DFT results

non-crystalline SiO2 carrying 4.1 OH per nm² of surface, O atom (bonded to C and Hf; one of 3 alike) of intact adsorbed Hf(OMe)4, 0.69 nm⁻² coverage by r2SCAN on r2SCAN+rVV10 geometries (remark: one small patch, and a learned potential made the glass; the surface is metastable, as it has a lower form) => Bader charge of O (ground state) -1.22 e, Bader charge of O (with the core hole, counting its charge) -0.70 e, adsorbate's gain of Bader electrons with the core hole (which overstates the charge transfer) 0.09, range of the initial-state O 1s shifts over the like atoms (highest less lowest) 0.39 eV